{"formula": "bare (100) face of MgO", "case": "In atom (bonded to 3 C, and to O of the surface) of intact adsorbed InMe3, coverage 0.71 per nm²", "xc": "r²SCAN ΔSCF on r²SCAN+rVV10 geometries", "remark": "its lab check passed, but had no case like this; its calibration, in a metal, may not carry over", "In 3d5/2 binding energy (referenced to the vacuum level of the adsorbate-free surface, calibrated to one measured line) [eV]": 448.48}